CoAsTe [P2<sub>1</sub>3], (001) facet, d<sub>slab</sub> = 8.9 Å / DFT-PBEsol / E<sub>vac</sub> − E<sub>VBM</sub>: 4.73 eV
lithium orthotantalate (Li<sub>3</sub>TaO<sub>4</sub>) [C2/m], (010) facet, d<sub>slab</sub> = 7.6 Å / mBEEF / E<sub>vac</sub> − E<sub>VBM</sub>: 7.27 eV
SrS2O6, Cl substituting for S in a sheet, 12.5% Cl / HISS (remark: doubtful) / E<sub>vac</sub> − E<sub>VBM</sub>: 7.67 eV
In6TeS3Se2 [Cm], sheet, 1 layer / rev-vdW-DF2 (remark: doubtful) / E<sub>vac</sub> − E<sub>VBM</sub>: 6.04 eV
InCd<sub>2</sub>NaS<sub>4</sub> [I-42m], (100) facet, d<sub>slab</sub> = 12.1 Å / DFT-PBEsol / E<sub>vac</sub> − E<sub>VBM</sub>: 5.79 eV
CdK<sub>2</sub>GeO<sub>4</sub> [I-4], (100) facet, d<sub>slab</sub> = 8.8 Å / r²SCAN+D3(BJ)-ATM / E<sub>vac</sub> − E<sub>VBM</sub>: 5.89 eV
AuCs<sub>5</sub>Br<sub>4</sub> [I4/mmm], (110) facet, d<sub>slab</sub> = 14.4 Å / DFT-r2SCAN / E<sub>vac</sub> − E<sub>VBM</sub>: 4.84 eV
Zn<sub>2</sub>Cd<sub>3</sub>SeTe<sub>4</sub> [Imm2], (010) facet, d<sub>slab</sub> = 6.6 Å / DFT-PBEsol / E<sub>vac</sub> − E<sub>VBM</sub>: 5.11 eV
ScSb<sub>5</sub>Se<sub>6</sub>Te<sub>3</sub> [Cm], two-dimensional crystal, 2 ML / r²SCAN+D3(BJ) (remark: doubtful) / E<sub>vac</sub> − E<sub>VBM</sub>: 4.13 eV
Li5CuO4 [C2/m], (100) surface, 8.9 Å film / DFT-PBEsol / E<sub>vac</sub> − E<sub>VBM</sub>: 5.51 eV
SnCdPbTe<sub>3</sub> [Imm2], (010) facet, d<sub>slab</sub> = 9.4 Å / DFT-r2SCAN / E<sub>vac</sub> − E<sub>VBM</sub>: 4.43 eV
Pt<sub>4</sub>HfS<sub>2</sub>Se<sub>8</sub> [Cm], two-dimensional crystal, 1-layer slab / DFT (LDA) / E<sub>vac</sub> − E<sub>VBM</sub>: 5.55 eV